Simulation summary

Crystal & Case & Functional & Remark & Result \\
\hline
H$_3$O⁺ acid hydrolysis of the Si-H bond in Si(SiH$_3$)F$_2$-H in aqueous solution (Si cluster model) & 3 further explicit waters, etchant at 1 mol/L, associative path & DLPNO-CCSD(T)/CBS//B3LYP-D4 plus ωB97M-V/SMD solvation & this method missed its lab check; no saddle was found, so a constrained structure stands in for it; probably too high, as the hydronium must stay beside the bond & ΔG$_{TS1}$ relative to the sum of the isolated reactants (Si–O bond making, T = 25 °C) 56.6 kJ mol⁻¹ \\
Si(OSiH$_3$)(OH)$_2$–OSiH$_3$ + H$_3$O⁺(aq) (Si–O acid hydrolysis, SiO$_2$ cluster model) & 6 further explicit waters, etchant at 1 mol/L, associative path & ωB97M-V/C-PCM//B3LYP-D4 & this method missed its lab check; in ωB97M-V/SMD it lies below a neighboring minimum, so is no barrier from that side; probably too high, as the hydronium must stay beside the bond & ΔG$_{TS1}$ relative to the sum of the isolated reactants (Si–O bond making, T = 25 °C) 80.1 kJ mol⁻¹; TS3 free energy vs. free reactants (H transfer with Si-O bond rupture, 25 °C) 81.9 kJ mol⁻¹ \\
the aqueous cleavage of the Si-N bond of Si(NH2)2(OH)-NH2 (a cluster model of silicon nitride) by H3PO4 with H3O⁺ & 3 further explicit waters, etchant at 1 mol/L, its parts already together, associative path & ωB97M-V/SMD//B3LYP-D4 & this method missed its lab check; no saddle was found, so a constrained structure stands in for it & ΔG$_{TS1}$ relative to the sum of the isolated reactants (Si–O bond making, T = 25 °C) -21.1 kJ mol⁻¹ \\
aqueous oxidation of the Si-Si bond of SiF3-SiH2BH3⁻ (a cluster model of boron-doped silicon) by HO2⁻ & 3 further explicit waters, etchant at 1 mol/L, multistep oxidation & ωB97M-V/SMD//B3LYP-D4 & this method missed its lab check; no saddle was found, so a constrained structure stands in for it; continuum solvation is poor at so high a charge & ΔG$_{TS1}$ relative to the sum of the isolated reactants (Si–O bond making, T = 25 °C) 28.2 kJ mol⁻¹ \\
rupture of the Si–N linkage upon NH$_2$O⁻ attack on Si(NH$_2$)$_3$–N(SiH$_3$)$_2$ (a molecular model of silicon nitride) in aqueous media & 3 further explicit waters, etchant at 1 mol/L, associative path & ωB97M-V/SMD//B3LYP-D4 & this method missed its lab check; no saddle was found, so a constrained structure stands in for it & ΔG$_{TS1}$ relative to the sum of the isolated reactants (Si–O bond making, T = 25 °C) 39.8 kJ mol⁻¹ \\
breaking of the Ge-Si bond in a cluster model of SiGe, Ge(OH)F$_2$-SiH$_3$, on reaction with F⁻ in the aqueous phase & 3 further explicit waters, etchant at 1 mol/L, associative path & r2SCAN-D4/SMD//B3LYP-D4 & this method missed its lab check; no saddle was found, so a constrained structure stands in for it & ΔG$_{TS1}$ relative to the sum of the isolated reactants (Ge–F bond making, T = 25 °C) 17.0 kJ mol⁻¹ \\